a-HfO$_2$ slab with 6.7 surface OH per nm², reaction Hf(NEtMe)4 → HfC12H32N4(H)* (in which the surface's O-H bond parts, with what it took from the surface in brackets; Hf(NEtMe)4 = tetrakis(ethylmethylamido)hafnium) at a full inhibitor layer of ethanol (bound by EtOH + OH* → C2H5O* + H2O; 5.9 per nm²), less one molecule per cell,, 1.19 nm² cell, gas at 10 Pa; transition-state theory on optB88-vdW//r²SCAN+rVV10 (remark: not checked against measurements; an unconfirmed saddle; crowded by its periodic images; one patch of a glass that a learned potential made; with estimated vibrations); Arrhenius parameter E$_a$ for the rate constant from the adsorbed state at 250 °C: 0.66 eV; log10(k/s⁻¹) from the adsorbed state at 250 °C: 5.6; log10(forward TOF / s⁻¹) at 250 °C, without the back reaction: 0.9
clean TiN(100), reaction [C4H9S]* + Ru(acac)2(CO)2 → [C4H9S]Ru(acac)2(CO)* + CO (Ru(acac)2(CO)2 = bis(acetylacetonato)dicarbonylruthenium) at a full inhibitor layer of butanethiol (bound by BuSH → C4H9S* + ½ H2; 5.6 per nm²), less one molecule per cell,, 1.78 nm² cell, gas at 10 Pa; transition-state theory on rev-vdW-DF2//r²SCAN+rVV10 (remark: not checked against measurements; a higher saddle may lie on the way; a structure isn't fully relaxed; from a constrained structure, not a true saddle; its electronic state is in doubt; the products lie above the transition state; the reference layer relaxed to a lower form; with estimated vibrations); Arrhenius parameter E$_a$ for the rate constant from the adsorbed state at 250 °C: 3.35 eV; log10(k/s⁻¹) from the adsorbed state at 250 °C: -22.5
clean ruthenium (0001) surface, reaction HfCp2Me2 → C12H15Hf* + H* (by C-H scission; HfCp2Me2 = bis(cyclopentadienyl)dimethylhafnium) at a full inhibitor layer of trimethoxy(propyl)silane (bound by Si(nPr)(OMe)3 → SiC6H15O3* + ½ H2; 1.9 per nm²), 1.57 nm² cell, gas at 10 Pa; transition-state theory on r²SCAN+rVV10 (remark: not checked against measurements; an unconfirmed saddle; the inhibitors move aside, over an unknown barrier; with estimated vibrations); Arrhenius parameter E$_a$ for the rate constant from the adsorbed state at 250 °C: 0.81 eV; log10 of the first-order pre-exponential factor for reaction of the adsorbed species in s⁻¹ at 250 °C: 10.6; log10(k/s⁻¹) from the adsorbed state at 250 °C: 2.8; common logarithm of the rate coefficient for the reverse process (per second) at 250 °C: 4.7; decadic logarithm of the reaction probability per incident molecule at 250 °C: -9.5
a-SiO$_2$ slab with 4.1 surface OH per nm², reaction C2F3O2* + H2O → CF3COOH + OH* at a full inhibitor layer of CF3COOH (bound by CF3COOH + OH* → C2O2F3* + H2O; 3.4 per nm²), 1.45 nm² cell, gas at 10 Pa; transition-state theory on HSE06-D3(BJ)//r²SCAN+rVV10 (remark: r2SCAN+rVV10 missed its lab check on layers' densities and losses; an unconfirmed saddle; one patch of a glass that a learned potential made; the slab has a lower form; with estimated vibrations); Arrhenius parameter E$_a$ for the rate constant from the adsorbed state at 250 °C: 0.82 eV; log10(k/s⁻¹) from the adsorbed state at 250 °C: 6.8; common logarithm of the rate coefficient for the reverse process (per second) at 250 °C: 7.5; decadic logarithm of the reaction probability per incident molecule at 250 °C: -5.2
clean copper (111) surface, reaction HfCp(NMe2)3 → C11H22HfN3* + H* (by C-H scission; HfCp(NMe2)3 = (cyclopentadienyl)tris(dimethylamido)hafnium) at a full inhibitor layer of thiophene (bound by thiophene → C4H3S* + ½ H2; 4.7 per nm²), 1.48 nm² cell, gas at 10 Pa; transition-state theory on r²SCAN+rVV10 (remark: not checked against measurements; with estimated vibrations); Arrhenius parameter E$_a$ for the rate constant from the adsorbed state at 250 °C: 1.91 eV; log10 of the first-order pre-exponential factor for reaction of the adsorbed species in s⁻¹ at 250 °C: 12.7; log10(k/s⁻¹) from the adsorbed state at 250 °C: -5.6; decadic logarithm of the reaction probability per incident molecule at 250 °C: -19.1
amorphous MoO3 with 4.1 OH per nm² (a model of molybdenum's native oxide), carrying the product of O-H* + Ru(EtCp)(NC4H4) → O-Ru(EtCp)* + pyrrole, reaction Ru(EtCp)* + H2 → RuH(EtCp)* + H* (with that H on an atom that held the fragment), 1.46 nm² cell, gas at 10 Pa; transition-state theory on rev-vdW-DF2//r²SCAN+rVV10 (remark: not checked against measurements; from a constrained structure, not a true saddle; one patch of a glass that a learned potential made; the precursor's own reaction is doubtful; with estimated vibrations); Arrhenius parameter E$_a$ for the rate constant from the adsorbed state at 250 °C: 0.80 eV; log10(k/s⁻¹) from the adsorbed state at 250 °C: 3.3; common logarithm of the rate coefficient for the reverse process (per second) at 250 °C: 7.0; log10(forward TOF / s⁻¹) at 250 °C, without the back reaction: -4.1
bare W(110), reaction LaCp3 → C15H14La* + H* (by C-H scission; LaCp3 = tris(cyclopentadienyl)lanthanum) at a full inhibitor layer of aniline (bound by aniline → C6H6N* + ½ H2; 2.7 per nm²), less one molecule per cell,, 1.48 nm² cell, gas at 10 Pa; transition-state theory on optB88-vdW//r²SCAN+rVV10 (remark: not checked against measurements; with estimated vibrations); Arrhenius parameter E$_a$ for the rate constant from the adsorbed state at 250 °C: 0.35 eV; log10(k/s⁻¹) from the adsorbed state at 250 °C: 9.7; common logarithm of the rate coefficient for the reverse process (per second) at 250 °C: 3.6; decadic logarithm of the reaction probability per incident molecule at 250 °C: 0.0
amorphous Si3N4 with 4.3 NH2 and 4.3 NH per nm², carrying the product of N-H* + CoCp2 → N-Co(C5H5)* + CpH, reaction Co(C5H5)* + H2 → CoH(C5H5)* + H* (with that H on an atom that held the fragment), 1.16 nm² cell, gas at 10 Pa; transition-state theory on rev-vdW-DF2//r²SCAN+rVV10 (remark: not checked against measurements; a bond of the adsorbed molecule is much longer than in the gas; includes a rearrangement of the surface; its edge-sharing tetrahedra may be unusually reactive; one patch of a glass that a learned potential made; the precursor's own reaction is doubtful; the reference surface relaxed to a lower form; the slab has a lower form); Arrhenius parameter E$_a$ for the rate constant from the adsorbed state at 250 °C: 0.72 eV; log10(k/s⁻¹) from the adsorbed state at 250 °C: 6.4; log10(forward TOF / s⁻¹) at 250 °C, without the back reaction: -2.5